First-principles data

[r2SCAN+rVV10 on rescaled rev-vdW-DF2 geometries] one scandium atom incorporated substitutionally on the tantalum sublattice 3.3 Å beneath the epsilon-TaN(10-11) surface terminated by nitrogen (remark: the same calculation in rev-vdW-DF2 missed its lab check on pure metals): substitution energy E_sub (Sc on the Ta site, elemental solid reference states) = -0.40 eV
[RPBE on rescaled rev-vdW-DF2 geometries] Si-terminated hexagonal MoSi2(10-11) with one Mo atom 1.7 Å below the surface replaced by Ir (remark: the same calculation in rev-vdW-DF2 missed its lab check on pure metals): substitution energy E_sub (Ir on the Mo site, elemental solid reference states) = 0.04 eV, segregation energy E_seg with respect to the same type of site at a depth of 4.6 Å (negative if this site is favoured) = -0.54 eV
[r2SCAN+rVV10 on rescaled rev-vdW-DF2 geometries] Al/Ru-terminated RuAl(110) with one outermost Al atom replaced by Ir (remark: the same calculation in rev-vdW-DF2 missed its lab check on pure metals; the slab may have a lower magnetic state): substitution energy E_sub (Ir on the Al site, elemental solid reference states) = 2.01 eV, segregation energy E_seg with respect to the same type of site at a depth of 4.2 Å (negative if this site is favoured) = -0.24 eV
[rev-vdW-DF2] germanium replacing one titanium atom 1.0 Å below the silicon-terminated (021) face of C49-TiSi2, axes a < c < b, Ge relaxes off the site (remark: this method missed its lab check on pure metals; the real surface would probably be partly covered by its own adatoms; metastable, as the impurity lies lower away from the site): substitution energy E_sub (Ge on the Ti site, elemental solid reference states) = 2.57 eV
[BEEF-vdW on rescaled rev-vdW-DF2 geometries] Al3Ti(110) slab with one Pd atom substituted at the Ti site 1.3 Å below its Al-terminated surface (remark: the same calculation in rev-vdW-DF2 missed its lab check on pure metals): substitution energy E_sub (Pd on the Ti site, elemental solid reference states) = 0.14 eV, segregation energy E_seg with respect to the same type of site at a depth of 4.0 Å (negative if this site is favoured) = 0.19 eV
[r2SCAN+rVV10 on rescaled rev-vdW-DF2 geometries] substitutional Zn on a top-layer N site of the TiN(100) surface, Zn relaxes off the site (remark: the same calculation in rev-vdW-DF2 missed its lab check on pure metals; run without spin, though it may be magnetic): ΔE_sub for Zn replacing N, bulk Zn and gas-phase NH3 − 3/2 H2 references = 2.95 eV, segregation energy E_seg with respect to the same type of site at a depth of 4.3 Å (negative if this site is favoured) = -3.78 eV
[rev-vdW-DF2] single rhodium solute atom on a substitutional site 3.0 Å below the (100) surface of molybdenum (remark: this method missed its lab check on pure metals): substitution energy E_sub (Rh on the Mo site, elemental solid reference states) = 0.60 eV, segregation energy E_seg with respect to the same type of site at a depth of 4.6 Å (negative if this site is favoured) = 0.26 eV
[RPBE on rescaled rev-vdW-DF2 geometries] Zr_Si in the topmost plane of tetragonal WSi2(112) (Si termination) (remark: the same calculation in rev-vdW-DF2 missed its lab check on pure metals): substitution energy E_sub (Zr on the Si site, elemental solid reference states) = -0.34 eV, segregation energy E_seg with respect to the same type of site at a depth of 4.4 Å (negative if this site is favoured) = -1.75 eV
[BEEF-vdW on rescaled rev-vdW-DF2 geometries] B_Ti in TiSi(210) (Si/Ti-terminated, site depth 3.1 Å), axes b < c < a, B relaxes off the site (remark: the same calculation in rev-vdW-DF2 missed its lab check on pure metals; metastable, as the impurity lies lower away from the site): substitution energy of B for Ti (B referenced to gas-phase BH3 minus 3/2 H2, Ti to solid Ti) = 3.59 eV, segregation energy E_seg with respect to the same type of site at a depth of 5.1 Å (negative if this site is favoured) = 0.65 eV
[BEEF-vdW on rescaled rev-vdW-DF2 geometries] one hydrogen atom incorporated at the ruthenium lattice site 0.2 Å below the ruthenium/silicon-terminated (110) surface of RuSi with the CsCl-type structure, H sits at the side of the vacancy, whose formation is included (remark: the same calculation in rev-vdW-DF2 missed its lab check on pure metals): E_subst(H_Ru) relative to ½ H2(g) and Ru(s) = 1.48 eV, segregation energy E_seg with respect to the same type of site at a depth of 4.2 Å (negative if this site is favoured) = -1.64 eV
[r2SCAN+rVV10 on rescaled rev-vdW-DF2 geometries] substitutional zirconium impurity on a host site 3.9 Å below the stepped (10-15) face of ruthenium (remark: the same calculation in rev-vdW-DF2 missed its lab check on pure metals): substitution energy E_sub (Zr on the Ru site, elemental solid reference states) = -0.66 eV
[PBEsol on r2SCAN geometries] Li on W's site in amorphous W50Si20N30, mean over sites (remark: not checked against measurements; a learned potential made the glass): ΔE_sub, reference: bulk Li, bulk W = 0.08 eV
[RPBE on r2SCAN geometries] In on Ti's site in amorphous Ti47N33O20, mean over sites (remark: not checked against measurements; a learned potential made the glass): ΔE_sub, reference: bulk In, bulk Ti = 5.12 eV
[PBEsol on r2SCAN geometries] Sn at an W site in a-Ta40W35Si25, mean over sites (remark: not checked against measurements; a learned potential made the glass; only 2 sites gave a value): ΔE_sub, reference: bulk Sn, bulk W = 1.14 eV
[RPBE on rescaled rev-vdW-DF2 geometries] Ir_Al in CuAl2(001) (θ phase, Al termination, depth 4.7 Å) (remark: the same calculation in rev-vdW-DF2 missed its lab check on pure metals): substitution energy E_sub (Ir on the Al site, elemental solid reference states) = -0.60 eV
[rev-vdW-DF2] Ir in place of one Si atom 1.9 Å below the Si-terminated NbSi2(10-12) surface (remark: this method missed its lab check on pure metals): substitution energy E_sub (Ir on the Si site, elemental solid reference states) = 0.86 eV, segregation energy E_seg with respect to the same type of site at a depth of 4.1 Å (negative if this site is favoured) = -0.58 eV
[rev-vdW-DF2] Ge in place of one Ti atom 3.8 Å below the Si/Ti-terminated Ti5Si3(0001) surface (remark: this method missed its lab check on pure metals): substitution energy E_sub (Ge on the Ti site, elemental solid reference states) = 2.00 eV
[PBEsol on r2SCAN geometries] In on Ru's site in amorphous Ru50Zr50, mean over sites (remark: not checked against measurements; a learned potential made the glass): ΔE_sub, reference: bulk In, bulk Ru = 0.18 eV
[RPBE on rescaled rev-vdW-DF2 geometries] one Zr atom replacing one Si atom 4.2 Å under the Si-terminated (10-12) face of TaSi2 (remark: the same calculation in rev-vdW-DF2 missed its lab check on pure metals): substitution energy E_sub (Zr on the Si site, elemental solid reference states) = 1.77 eV
[PBEsol on r2SCAN geometries] Hf on Ti's site in amorphous Ti35Al15N50, mean over sites (remark: not checked against measurements; a learned potential made the glass): ΔE_sub, reference: bulk Hf, bulk Ti = -0.01 eV
[BEEF-vdW on rescaled rev-vdW-DF2 geometries] Al-terminated Al3Ta(110) with one Al atom in the surface plane replaced by Rh (remark: the same calculation in rev-vdW-DF2 missed its lab check on pure metals): substitution energy E_sub (Rh on the Al site, elemental solid reference states) = -0.10 eV, segregation energy E_seg with respect to the same type of site at a depth of 5.3 Å (negative if this site is favoured) = 0.08 eV
[r2SCAN] Zn at an Ta site in a-Ru37Ta37N26, mean over sites (remark: not checked against measurements; a learned potential made the glass; only 2 sites gave a value): ΔE_sub, reference: bulk Zn, bulk Ta = 1.80 eV
[BEEF-vdW on rescaled rev-vdW-DF2 geometries] Sb_Ni in FM Ni(111) (site depth 4.0 Å) (remark: the same calculation in rev-vdW-DF2 missed its lab check on pure metals): substitutional formation energy E_f (μ_Sb from gaseous SbH3 minus 3/2 H2, μ_Ni from ferromagnetic solid Ni) = -1.37 eV
[RPBE on rescaled rev-vdW-DF2 geometries] Sc in place of one Rh atom 4.5 Å below the stepped Rh(211) surface (remark: the same calculation in rev-vdW-DF2 missed its lab check on pure metals): substitution energy E_sub (Sc on the Rh site, elemental solid reference states) = -1.78 eV
[r2SCAN+rVV10 on rescaled rev-vdW-DF2 geometries] Pd in place of one Co atom 4.3 Å below the Co/Si-terminated CoSi(100) surface (remark: the same calculation in rev-vdW-DF2 missed its lab check on pure metals; the slab may have a lower magnetic state; the clean slab may be magnetic): ΔE for host + Pd(s) → host with Pd replacing one Co + Co(s, ferromagnetic) = 0.70 eV
[r2SCAN] Zn on Ni's site in amorphous Ni55W45, mean over sites (remark: not checked against measurements; a learned potential made the glass): ΔE_sub, reference: bulk Zn, bulk Ni = 0.24 eV
[BEEF-vdW on rescaled rev-vdW-DF2 geometries] ZrSi2(021) slab with one Hf atom substituted at the Zr site 1.1 Å below its Si-terminated surface, axes c < a < b (remark: the same calculation in rev-vdW-DF2 missed its lab check on pure metals): substitution energy E_sub (Hf on the Zr site, elemental solid reference states) = 0.26 eV, segregation energy E_seg with respect to the same type of site at a depth of 4.6 Å (negative if this site is favoured) = -0.01 eV
[r2SCAN] Na at an Zr site in a-ZrB2, mean over sites (remark: not checked against measurements; a learned potential made the glass): ΔE_sub, reference: bulk Na, bulk Zr = 2.83 eV
[RPBE on rescaled rev-vdW-DF2 geometries] single rhodium solute atom on a substitutional site 2.2 Å below the (110) surface of tantalum (remark: the same calculation in rev-vdW-DF2 missed its lab check on pure metals): substitution energy E_sub (Rh on the Ta site, elemental solid reference states) = -0.88 eV, segregation energy E_seg with respect to the same type of site at a depth of 4.6 Å (negative if this site is favoured) = 0.44 eV
[RPBE on rescaled rev-vdW-DF2 geometries] one Nb atom replacing one Si atom 3.2 Å under the Si-terminated (110) face of Mo3Si (remark: the same calculation in rev-vdW-DF2 missed its lab check on pure metals): substitution energy E_sub (Nb on the Si site, elemental solid reference states) = 1.89 eV
[BEEF-vdW on rescaled rev-vdW-DF2 geometries] H in place of one Pd atom 3.9 Å below the Pd(100) surface, H sits at the side of the vacancy, whose formation is included (remark: the same calculation in rev-vdW-DF2 missed its lab check on pure metals): E_subst(H_Pd) relative to ½ H2(g) and Pd(s) = 1.03 eV
[PBEsol on r2SCAN geometries] Bi at an Ti site in a-Ru50Ti50, mean over sites (remark: not checked against measurements; a learned potential made the glass; only 1 site gave a value): ΔE_sub, reference: bulk Bi, bulk Ti = 1.82 eV